Calculated properties

crystal, space group, case, functional, result
SnTi8, No. 139, "neutral tin-on-titanium antisite (Sn_{Ti}) (next to 2 Sn and 10 Ti), supercell of 27 atoms", r²SCAN+SOC, density of states within about 0.4 eV of the Fermi energy 1.142 states/eV per atom
AgS2, No. 205, "neutral sulfur monovacancy (V_{S}), supercell of 24 atoms", DFT (r2SCAN), average outward movement of the atoms coordinating the defect site 0.007 Å; greatest distance moved by any host atom 0.158 Å
InSc6YN8, No. 12, "neutral indium-on-scandium antisite (In_{Sc}) (site 1 of 3), supercell of 32 atoms", DD-RSH-CAM, calculated largest energy gap near the Fermi level 2.013 eV; calculated energy gap between occupied and unoccupied states 2.013 eV
Al7Cu2Sc3, No. 12, -, DFT (r2SCAN), lattice parameter along the a axis 9.197 Å; b lattice parameter 5.307 Å; c 8.790 Å